First-principles data

ordered Hf$_{0.5}$Zr$_{0.5}$O$_{2}$ (space group P-1), Ag$_\text{i}$ center, ordered phase of the alloy
functional: r2SCAN with HSE06 band edges
remark: a lower state may be missing; less sure for a partly filled d or f shell; the carriers may be the host's own; the host's gap may be too narrow
charge-state transition level (2+/1+) referenced to the VBM: 1.63 eV
charge-state transition level (2+/1+) under the CBM: 3.75 eV
charge-state transition level (1+/1−) referenced to the VBM: 4.57 eV
charge-state transition level (1+/1−) under the CBM: 0.81 eV

wurtzite AlN (space group P6$_{3}$mc), Tc$_\text{Al}$ center, total spin moment of 0 μB in the 0 charge state and 1 μB in the -1 charge state, with a metastable structure in the -1 charge state
functional: HSE06
charge-state transition level (0/1−) referenced to the VBM: 4.31 eV
charge-state transition level (0/1−) under the CBM: 1.28 eV

zinc-blende GaP (space group F-43m), Hg on Ga's site, net spin 1 μB at charge 0 and 0 μB at charge -1
functional: HISS
remark: this method missed its lab check
charge-state transition level (0/1−) referenced to the VBM: 0.22 eV
charge-state transition level (0/1−) under the CBM: 2.32 eV

antiferroelectric PbZrO$_{3}$, H$_\text{i}$ center
functional: r2SCAN with HSE06 band edges
remark: a lower state may be missing; the carriers may be the host's own; the host's gap is unsure
charge-state transition level (1+/1−) referenced to the VBM: 2.94 eV
charge-state transition level (1+/1−) under the CBM: 0.92 eV

low quartz (SiO$_{2}$), S$_\text{O}$-V$_\text{Si}$ associate, global-minimum configuration found for each charge state
functional: DD-r2SCAN
remark: not checked against measurements
charge-state transition level (2+/0) referenced to the VBM: 5.63 eV

beta-Ga$_{2}$O$_{3}$ (space group C2/m), Zn$_\text{Ga}$ center, on Ga bonded to 4 O at 1.84 Å on average, magnetization 2 μB per cell at charge +1 and 1 μB per cell at charge 0, not the lowest-energy form at charge 0
functional: HISS
remark: this method missed its lab check
charge-state transition level (1+/0) referenced to the VBM: 1.23 eV
charge-state transition level (1+/0) under the CBM: 4.16 eV

rhombohedral LaAlO$_{3}$ (space group R-3c), Mg$_\text{Al}$-Sr$_\text{La}$ associate, global-minimum configuration found for each charge state
functional: r2SCAN
remark: the pair may not be bound; one charge would lose its carrier to a band; not checked against measurements
charge-state transition level (0/2−) referenced to the VBM: -0.30 eV

an extra Mo atom in amorphous Y2O3, mean over cells' lowest sites
functional: DD-PBE0 on r2SCAN geometries
remark: not checked against measurements; a learned potential made the glass; an electronic state is unsure
charge-state transition level (3+/2+) referenced to the VBM: 4.09 eV
charge-state transition level (2+/1+) referenced to the VBM: 4.15 eV

monoclinic HfO$_{2}$, Br$_\text{O}$ center, 4e site, 3 Hf + 1 O neighbors, mean distance 2.19 Å
functional: HSE06
remark: the host's gap may be too narrow; this method missed its lab check
charge-state transition level (3+/1+) referenced to the VBM: 0.91 eV
charge-state transition level (3+/1+) under the CBM: 4.81 eV

MgZn3Se4 (space group P-43m), Ru on Mg's site, an ordered alloy
functional: DD-RSH-CAM
remark: less sure for a partly filled d or f shell
charge-state transition level (0/1−) referenced to the VBM: 2.48 eV
charge-state transition level (0/1−) under the CBM: 0.89 eV

c-Si, Pt$_\text{Si}$-F$_\text{i}$ associate, total spin moment of 1 μB in the 0 charge state and 0 μB in the -1 charge state, with a metastable structure in the 0 charge state
functional: DD-r2SCAN
charge-state transition level (0/1−) referenced to the VBM: 0.51 eV
charge-state transition level (0/1−) under the CBM: 0.64 eV

C (space group Fd-3m), As on C's site next to interstitial H, net spin 1 μB at charge +1 and 0 μB at charge 0, in a metastable form at charge +1
functional: r2SCAN
remark: the pair isn't bound at some charges; this method missed its lab check
charge-state transition level (1+/0) referenced to the VBM: 1.49 eV
charge-state transition level (1+/0) under the CBM: 2.87 eV

an extra Nb atom in hydrogenated amorphous silicon nitride (SiN:H) with 20% H, mean over cells' lowest sites
functional: DD-PBE0 on r2SCAN geometries
remark: not checked against measurements; the glass is a bond-switching model
charge-state transition level (2+/1+) referenced to the VBM: 2.13 eV
charge-state transition level (1+/0) referenced to the VBM: 3.11 eV

4H-SiC (space group P63mc), N on C's site next to interstitial N, on the quasi-cubic site of C, net spin 1 μB at charge +1 and 0 μB at charge 0, in a metastable form at charge 0
functional: HSE06
remark: it has rearranged away from the named sites
charge-state transition level (1+/0) referenced to the VBM: 1.53 eV
charge-state transition level (1+/0) under the CBM: 1.62 eV

ordered In$_{0.25}$Al$_{0.75}$P (space group P-43m), La$_\text{Al}$ center, ordered phase of the alloy
functional: G0W0 from r2SCAN + r2SCAN relaxation energies
remark: less sure for a partly filled d or f shell; the host's gap may be too narrow; not converged with the cell's size; not checked against measurements
charge-state transition level (1+/0) referenced to the VBM: 0.08 eV

As$_{2}$Se$_{3}$ (space group C2/m), Ta$_\text{i}$ center
functional: G0W0 from r2SCAN + r2SCAN+rVV10 relaxation energies
remark: a lower state may be missing; the guest may have taken a host atom's site; spin-orbit coupling matters here, and is left out; less sure for a partly filled d or f shell; a charge may not be stable; an unsure finite-size correction; not converged with the cell's size; not checked against measurements
charge-state transition level (5+/4+) referenced to the VBM: 0.08 eV

Nb on W's site beside P on S's site in free-standing monolayer 2H-WS2
functional: r2SCAN+rVV10
remark: such values missed their lab check
charge-state transition level (0/1−) referenced to the VBM: 0.60 eV
charge-state transition level (0/1−) under the CBM: 1.37 eV
absolute (0/-1) transition level (vacuum level = 0): -5.35 eV
charge-state transition level (1−/2−) referenced to the VBM: 1.74 eV
charge-state transition level (1−/2−) under the CBM: 0.23 eV
absolute (-1/-2) transition level (vacuum level = 0): -4.21 eV

zinc-blende ZnTe, Al$_\text{Zn}$-Al$_\text{Zn}$ associate, global-minimum configuration found for each charge state
functional: DD-r2SCAN
remark: the pair may not be bound; not checked against measurements
charge-state transition level (2+/0) referenced to the VBM: 1.83 eV
pressure derivative of the (+2/0) level position above the valence-band maximum: -23 meV/GPa
pressure coefficient of E$_{C}$ − ε(+2/0): 128 meV/GPa

Mg3CdTe4 (space group P-43m), Li on Cd's site, an ordered alloy
functional: HSE06
remark: spin-orbit coupling matters here, and is left out; a lower state may be missing; the host's gap may be too narrow; not checked against measurements
charge-state transition level (1+/1−) referenced to the VBM: 0.27 eV
charge-state transition level (1+/1−) under the CBM: 2.48 eV

cubic CaF$_{2}$, H$_\text{i}$ center, total magnetic moment 1 μB for q = 0 and 0 μB for q = -1
functional: HSE06
remark: one charge is never the lowest (negative U)
charge-state transition level (0/1−) referenced to the VBM: 5.69 eV
charge-state transition level (0/1−) under the CBM: 3.75 eV

bixbyite In$_{2}$O$_{3}$ (space group Ia-3), Mg$_\text{In}$-N$_\text{O}$ associate, global-minimum configuration found for each charge state
functional: DD-r2SCAN
remark: the pair may not be bound; its two charges lie on unlike sites or axes; not checked against measurements
charge-state transition level (1+/1−) referenced to the VBM: 2.73 eV
pressure derivative of the (+1/-1) level position above the valence-band maximum: -1 meV/GPa
pressure coefficient of E$_{C}$ − ε(+1/-1): 36 meV/GPa

galena (PbS), P$_\text{Pb}$ center
functional: HSE06 + a hydrogenic model with r2SCAN's band mass
remark: spin-orbit coupling matters here, and is left out; this method missed its lab check
charge-state transition level (1+/0) referenced to the VBM: 0.80 eV
charge-state transition level (1+/0) under the CBM: 0.00 eV

ordered Ga$_{0.75}$Al$_{0.25}$P (space group P-43m), Nb$_\text{Al}$ center, ordered phase of the alloy
functional: DD-RSH-CAM
remark: less sure for a partly filled d or f shell; a charge may not be stable
charge-state transition level (2+/1+) referenced to the VBM: 0.20 eV
charge-state transition level (2+/1+) under the CBM: 2.17 eV
charge-state transition level (0/1−) referenced to the VBM: 2.31 eV
charge-state transition level (0/1−) under the CBM: 0.06 eV

anatase (TiO$_{2}$), Cu$_\text{Ti}$ center, total magnetic moment 2 μB for q = -1 and 1 μB for q = -2
functional: DD-r2SCAN
charge-state transition level (1−/2−) referenced to the VBM: 1.97 eV
charge-state transition level (1−/2−) under the CBM: 2.00 eV